We ran PET-OMat-S (machine-learned potential) on PbSi4C5 (R3m) (-1.2% biaxial strain in the (0001) plane) and found that its lowest optical phonon at the zone centre (negative if imaginary) is 68.82 cm⁻¹.
We ran r2SCAN+rVV10 on GeSb₂S₄ (#160) and found that its lowest optical phonon at the zone centre (negative if imaginary) is 40.98 cm⁻¹.
We ran GGA-PBEsol on silicon(IV) oxide (SiO₂) (#179) (under uniaxial strain of -0.75% in the [0001] direction) and found that its lowest optical phonon at the zone centre (negative if imaginary) is -59.28 cm⁻¹, its mean electronic relative permittivity is 2.007, its long-wavelength refractive index (mean over directions) is 1.417 and its birefringence (extraordinary less ordinary index) is 0.002. As measured, unstrained SiO2 (amorphous) has an electronic permittivity of 2.15 (high-frequency dielectric constant). As measured, unstrained SiO2 (cristobalite) has a refractive index of 1.487 (at 589 nm). As measured, unstrained SiO2 (quartz, P3121) has a size of the birefringence of 0.00911 (single crystal, at 589 nm).
We ran PET-MAD-S 1.6 (machine-learned potential) on zinc monoxide (ZnO) (under uniaxial strain of +0.5% in the [112̄0] direction) and found that its lowest optical phonon at the zone centre (negative if imaginary) is 92.90 cm⁻¹.